Computed values

| formula | symmetry | system | functional | result |
|---|---|---|---|---|
| Hf2PtNiSn2 | R3m | - | PET-OMat-S (machine-learned potential) | polycrystalline shear modulus in the Voigt-Reuss-Hill approximation 70.06 GPa; modulus of elasticity (Hill average) 178.4 GPa; elastic stiffness constant C11 221.7 GPa; elastic stiffness constant C12 88.61 GPa; elastic stiffness constant C13 83.11 GPa; elastic stiffness constant C33 228.0 GPa |
| HfZrNi2Sn2 | R3m | (11-20) surface, 8.5 Å film | DFT (LDA) | surface energy σ 2.25 J m-2 |